Relaxed structures from a DFT study of an adatom of Nb on free-standing monolayer 2H-WSe2

They can include metastable forms and reference structures, such as a clean host or a free molecule. Learned potentials proposed many of the starting structures, and made any amorphous part.

A slab (NbSe72W36, net moment 5 μB), relaxed in rev-vdW-DF2:
109
Lattice="19.8263 0 0 -9.9132 17.1701 0 0 0 19" pbc="T T F"
Se 6.602 1.91 7.037
Se 9.911 1.908 7.026
Se 13.222 1.909 7.037
Se 4.955 4.765 7.037
Se 8.259 4.769 7.026
Se 11.565 4.769 7.026
Se 14.871 4.763 7.037
Se -3.304 7.628 7.027
Se 0 7.622 7.035
Se 3.304 7.63 7.028
Se 6.609 7.631 7.026
Se 9.913 7.632 7.026
Se 13.216 7.63 7.026
Se -4.959 10.493 7.027
Se -1.653 10.492 7.025
Se 1.653 10.493 7.026
Se 4.959 10.495 7.028
Se 8.265 10.497 7.037
Se 11.561 10.496 7.037
Se -6.62 13.361 7.05
Se -3.313 13.358 7.034
Se -0.001 13.355 7.025
Se 3.311 13.359 7.035
Se -1.656 16.217 7.027
Se 1.652 16.217 7.027
Se -0.001 1.871 7.14
Se 3.301 1.907 7.056
Se 16.523 1.907 7.056
Se -1.651 4.757 7.051
Se 1.651 4.758 7.051
Se 6.619 13.362 7.051
Se 9.912 13.357 7.056
Se -8.294 16.235 7.14
Se -4.97 16.221 7.05
Se 4.966 16.221 7.051
Se 8.292 16.235 7.14
W 6.615 0 8.717
W 9.911 0 8.707
W 13.208 0 8.718
W 4.959 2.864 8.73
W 8.262 2.863 8.71
W 11.561 2.863 8.71
W 14.865 2.863 8.73
W -3.309 5.73 8.718
W 0 5.723 8.729
W 3.308 5.731 8.718
W 6.611 5.725 8.71
W 9.912 5.723 8.706
W 13.214 5.724 8.71
W -4.958 8.584 8.707
W -1.654 8.586 8.709
W 1.653 8.587 8.709
W 4.957 8.585 8.707
W 8.261 8.582 8.71
W 11.565 8.581 8.71
W -6.605 11.439 8.717
W -3.305 11.444 8.709
W -0.001 11.447 8.706
W 3.303 11.445 8.709
W 6.605 11.44 8.718
W 9.913 11.443 8.73
W -4.958 14.308 8.729
W -1.652 14.308 8.709
W 1.649 14.308 8.709
W 4.956 14.309 8.729
W 3.328 0.021 8.755
W 16.495 0.021 8.755
W 1.682 2.874 8.755
W 18.143 2.873 8.755
W 8.266 14.277 8.755
W 11.56 14.276 8.754
W -0.001 0 8.863
Se 3.326 1.921 10.441
Se 6.621 1.91 10.399
Se 9.912 1.907 10.39
Se 13.202 1.91 10.399
Se 16.498 1.921 10.441
Se -1.668 4.802 10.416
Se 1.667 4.803 10.417
Se 4.965 4.781 10.4
Se 8.263 4.771 10.39
Se 11.561 4.771 10.39
Se 14.86 4.779 10.399
Se -3.308 7.64 10.393
Se 0 7.642 10.395
Se 3.307 7.641 10.394
Se 6.609 7.632 10.391
Se 9.913 7.627 10.39
Se 13.217 7.63 10.39
Se -4.95 10.485 10.393
Se -1.651 10.494 10.389
Se 1.65 10.494 10.389
Se 4.95 10.486 10.393
Se 8.257 10.48 10.4
Se 11.57 10.479 10.399
Se -6.589 13.324 10.416
Se -3.296 13.349 10.395
Se 3.294 13.349 10.395
Se 6.588 13.325 10.417
Se 9.913 13.329 10.441
Se -0.001 13.352 10.389
Se -4.922 16.213 10.416
Se -1.645 16.214 10.393
Se 1.641 16.214 10.393
Se 4.919 16.213 10.416
Se -0.001 2.057 10.513
Se -8.134 16.142 10.512
Se 8.131 16.143 10.513
Nb -0.001 0.001 11.975

A slab (NbSe72W36, charge -1), relaxed in rev-vdW-DF2:
109
Lattice="19.8263 0 0 -9.9132 17.1701 0 0 0 19" pbc="T T F"
Se -0.041 2.124 7.395
Se -1.622 16.195 7.538
Se 1.652 16.193 7.546
Se 3.339 1.854 7.627
Se 6.628 1.938 7.56
Se 9.925 1.939 7.561
Se 13.225 1.929 7.588
Se -1.685 4.771 7.63
Se 1.677 4.777 7.6
Se 4.971 4.794 7.605
Se 8.276 4.823 7.605
Se 11.566 4.818 7.612
Se 14.864 4.777 7.631
Se -3.322 7.626 7.635
Se -0.005 7.614 7.612
Se 3.316 7.638 7.621
Se -1.662 10.464 7.612
Se 1.657 10.468 7.612
Se -3.307 13.326 7.606
Se 0.002 13.316 7.573
Se 3.313 13.327 7.628
Se -8.059 16.128 7.586
Se 16.501 1.828 7.662
Se 6.635 7.685 7.656
Se 9.912 7.705 7.681
Se 13.194 7.674 7.665
Se -4.981 10.493 7.667
Se 4.976 10.501 7.679
Se 11.511 10.581 7.747
Se -6.622 13.351 7.723
Se 6.611 13.357 7.737
Se -4.909 16.202 7.65
Se 4.963 16.183 7.687
Se 8.296 10.591 7.765
Se 8.221 16.138 7.78
Se 9.895 13.549 7.998
W 0.195 0.156 8.926
W 6.704 0.026 9.236
W 9.923 0.002 9.22
W 1.637 2.826 9.229
W 13.148 0.008 9.255
W 18.168 2.822 9.27
W 4.992 2.874 9.269
W 8.273 2.884 9.251
W 11.564 2.884 9.262
W 14.859 2.861 9.305
W 0.005 5.705 9.285
W 3.316 5.728 9.291
W 6.619 5.745 9.299
W 13.211 5.737 9.315
W 16.509 5.724 9.317
W 9.919 5.753 9.31
W -4.949 8.579 9.337
W -1.652 8.564 9.303
W 1.646 8.565 9.298
W 4.944 8.575 9.332
W -3.285 11.434 9.309
W -0.003 11.424 9.279
W 3.272 11.427 9.321
W -4.891 14.28 9.341
W -1.631 14.294 9.25
W 1.626 14.295 9.26
W 8.259 8.625 9.38
W 11.564 8.624 9.378
W -6.591 11.44 9.391
W 6.566 11.453 9.421
W 4.895 14.252 9.383
W -6.538 17.115 9.387
W 6.552 17.137 9.429
W 9.919 11.517 9.49
W 7.984 14.305 9.646
W -8.05 14.432 9.561
Se 0.018 1.75 10.906
Se 6.645 1.92 10.937
Se 9.914 1.907 10.918
Se 1.658 4.717 10.94
Se -0.008 13.342 10.945
Se -1.595 16.216 10.92
Se 1.602 16.214 10.93
Se 3.33 1.939 10.952
Se 13.184 1.911 10.953
Se 16.512 1.931 11.008
Se -1.641 4.729 10.961
Se 4.968 4.766 10.965
Se 8.267 4.767 10.965
Se 11.559 4.765 10.976
Se 14.859 4.765 10.992
Se -3.287 7.616 11.005
Se 0 7.597 10.977
Se 3.282 7.606 10.993
Se 6.595 7.622 11.016
Se 9.913 7.631 11.033
Se 13.227 7.626 11.021
Se 4.883 10.446 11.035
Se -4.903 10.471 11.025
Se -1.633 10.472 10.978
Se 1.619 10.464 10.983
Se -3.221 13.341 10.986
Se 3.195 13.328 11.006
Se -4.74 16.232 10.963
Se 4.749 16.222 10.992
Nb 9.902 16.166 11.024
Se 8.238 10.504 11.108
Se 11.591 10.506 11.106
Se -6.444 13.289 11.115
Se 6.374 13.228 11.21
Se 9.919 13.487 11.215
Se 7.542 16.019 11.605
Se -7.527 16.06 11.595

A slab (NbSe72W36, charge -2, net moment 1 μB), relaxed in rev-vdW-DF2:
109
Lattice="19.8263 0 0 -9.9132 17.1701 0 0 0 19" pbc="T T F"
Se -0.006 2.183 7.361
Se 6.607 1.927 7.621
Se 9.915 1.934 7.608
Se 13.222 1.927 7.624
Se 1.683 4.789 7.648
Se 0 7.626 7.647
Se 0.001 13.319 7.618
Se -1.639 16.193 7.589
Se 1.643 16.193 7.589
Se 3.321 1.834 7.688
Se 16.507 1.831 7.692
Se -1.683 4.788 7.653
Se 4.965 4.785 7.658
Se 8.268 4.817 7.655
Se 11.561 4.816 7.655
Se 14.863 4.783 7.661
Se -3.32 7.639 7.667
Se 3.32 7.641 7.665
Se 6.633 7.679 7.707
Se 9.913 7.704 7.73
Se 13.194 7.677 7.707
Se -4.982 10.499 7.723
Se -1.661 10.472 7.655
Se 1.661 10.473 7.655
Se 4.983 10.501 7.725
Se -3.313 13.329 7.666
Se 3.315 13.329 7.67
Se -4.949 16.189 7.72
Se 4.955 16.185 7.723
Se 8.304 10.586 7.813
Se 11.521 10.584 7.81
Se -6.611 13.347 7.766
Se 6.612 13.349 7.769
Se -8.162 16.126 7.761
Se 8.183 16.127 7.787
Se 9.912 13.541 8.059
W 0.025 0.263 8.984
W 6.687 0.011 9.293
W 9.914 -0.002 9.267
W 13.143 0.009 9.294
W -1.621 2.833 9.278
W 1.618 2.835 9.273
W 4.97 2.869 9.327
W 8.264 2.879 9.301
W 11.563 2.879 9.302
W 14.86 2.868 9.331
W 0.001 5.72 9.317
W 3.319 5.737 9.342
W 6.614 5.738 9.35
W 16.508 5.737 9.345
W -1.649 8.569 9.341
W 1.649 8.569 9.34
W 0 11.428 9.323
W -1.627 14.294 9.301
W 1.627 14.295 9.302
W 9.914 5.749 9.356
W 13.213 5.737 9.352
W -4.943 8.576 9.379
W 4.943 8.576 9.379
W 8.258 8.62 9.428
W 11.568 8.619 9.427
W -3.277 11.43 9.361
W 3.277 11.43 9.363
W -4.899 14.258 9.414
W 4.901 14.256 9.419
W -6.575 11.451 9.46
W 6.573 11.454 9.464
W 9.914 11.51 9.549
W -6.558 17.118 9.46
W 6.557 17.122 9.464
W -7.996 14.315 9.661
W 7.991 14.302 9.672
Se 0.002 1.796 10.981
Se 3.301 1.941 11.014
Se 6.633 1.913 10.986
Se 9.913 1.904 10.961
Se 13.194 1.912 10.987
Se 16.526 1.94 11.021
Se -1.646 4.733 10.982
Se 1.649 4.732 10.98
Se 4.961 4.765 11.018
Se 8.265 4.762 11.013
Se 11.562 4.761 11.014
Se 14.865 4.764 11.022
Se -3.281 7.615 11.043
Se 0 7.602 11.016
Se 3.281 7.614 11.042
Se -1.624 10.469 11.024
Se 1.623 10.468 11.025
Se -3.206 13.334 11.042
Se 0 13.343 10.991
Se 3.204 13.333 11.045
Se -4.755 16.226 11.026
Se -1.6 16.214 10.972
Se 1.601 16.214 10.973
Se 4.756 16.224 11.03
Nb 9.912 16.156 10.995
Se 6.593 7.619 11.063
Se 9.913 7.626 11.079
Se 13.233 7.619 11.063
Se -4.89 10.454 11.076
Se 4.888 10.452 11.078
Se 8.233 10.495 11.161
Se 11.594 10.495 11.16
Se -6.39 13.244 11.237
Se 6.384 13.239 11.249
Se 9.916 13.464 11.265
Se -7.555 16.022 11.639
Se 7.556 16.02 11.639
